* CaCdOS (P6_3mc), +1% uniaxial strain along [0001]: DFT-PBEsol electron band mass 0.25 mₑ
* Pb2SSe (P4mm): GLLB-SC electron band mass 0.21 mₑ
* tellurobismuthite (bismuth telluride), +1.6% uniaxial strain along [0001]: r²SCAN+D3(BJ) electron band mass 0.13 mₑ; vs experimental value: unstrained Bi2Te3 (tetradymite, R-3m): electron mass 0.58 m_e (density-of-states)
* ordered In0.2Sc0.8N (I4/m), +1.5% biaxial strain in the (001) plane, other dimensions held: DFT-PBEsol electron band mass 0.58 mₑ
* Al2Si2O7 (P2_1/m): EV93 electron band mass 0.45 mₑ
* HfZrO4 (Cmmm), +2.25% shear strain between [100] and [001]: DFT (r2SCAN) (remark: doubtful) electron band mass 0.87 mₑ
* TiP2O6F2 (P-3): rev-vdW-DF2 (remark: doubtful) electron band mass 2.32 mₑ
* CsAs4N3O6 (P6/mmm), +5.4% shear strain between [1-100] and [11-20]: mBJ electron band mass 0.57 mₑ
* C2As2F12N2Te4 (P2_1/c), at 3 GPa: r²SCAN+D4 electron band mass 1.29 mₑ
* bismuth selenoiodide (BiSeI) (P2_1/m), -1% biaxial strain in the (100) plane: rev-vdW-DF2 electron band mass 0.21 mₑ
* Na2SrSe2 (P-3m1): mTASK electron band mass 0.68 mₑ
* lithium scandate (LiScO2) (R-3m): PBEsol+U electron band mass 0.57 mₑ
* ordered Cd0.2Zn0.8S0.4Se0.6 (R3m), +1.2% biaxial strain in the (0001) plane: optPBE-vdW electron band mass 0.11 mₑ
* ordered Sr0.5Ca0.5Sn0.5Ge0.5Se2 (P-1): r²SCAN+rVV10 electron band mass 0.43 mₑ
* LaAlP2O6 (R-3m), on the lattice of LaAlB2O6: DFT-PBEsol (remark: doubtful) electron band mass 3.45 mₑ
* CaAu2GeS2Se2 (P2_12_12): DFT-PBEsol electron band mass 0.64 mₑ